DFT results

| Compound | Symmetry | Theory | Result |
|---|---|---|---|
| AuGeSe$_3$ | C2/m | r2SCAN+rVV10 | V$_{zz}$ at the Ge nucleus -1.79 ×10²¹ V/m²; asymmetry parameter η of the Ge EFG tensor 0.00; Ge quadrupolar coupling constant C$_Q$ (absolute value) 8.49 MHz; highest zero-field quadrupole resonance frequency of the Ge nuclei 1.42 MHz |
| CaPbSn$_2$Cl$_8$ (calcium lead tin chloride) | P-1 | r2SCAN+rVV10 | d$_{NN}$(Sn–Cl) 2.62 angstrom; d$_{NN}$(Ca–Cl) 2.74 angstrom; d$_{NN}$(Pb–Cl) 2.86 angstrom |
| Ce$_2$MnCoSb$_2$O$_2$ | Pm | r2SCAN | d$_{NN}$(Ce–O) 2.35 angstrom; d$_{NN}$(Co–Sb) 2.64 angstrom; d$_{NN}$(Mn–Sb) 2.65 angstrom |
| Rb$_3$CrNp$_3$Se$_8$ (rubidium chromium neptunium selenide) | R-3m | r2SCAN+rVV10 | density of states at the Fermi level with spin-orbit coupling 0.60 per eV per atom |
| NiFe(BO3)2 | R-3 | r2SCAN+U | V$_{zz}$ at the B nucleus 2.78 ×10²¹ V/m²; asymmetry parameter η of the B EFG tensor 0.00; B quadrupolar coupling constant C$_Q$ (absolute value) 2.73 MHz; highest zero-field quadrupole resonance frequency of the B nuclei 1.36 MHz; V$_{zz}$ at the O nucleus -7.89 ×10²¹ V/m²; asymmetry parameter η of the O EFG tensor 0.12 |
| Ti-Pd-Ag compound Ti$_3$Pd$_{12}$Ag | P4/mmm | r2SCAN | ε′(633 nm) -5.9; imaginary part of the dielectric constant at a wavelength of 633 nm 41 |
| Sr-Ag-Au-Zn compound SrAgAu$_2$Zn | I-4m2 | r2SCAN | reflectance at 450 nm 64 %; reflectance at 550 nm 63 %; reflectance at 633 nm 71 %; reflectance at 650 nm 73 % |
| ordered Cs$_{0.5}$Na$_{0.5}$FeBr$_4$ | P-1 | r2SCAN+U+rVV10 | E$_f$ -1.08 eV per atom |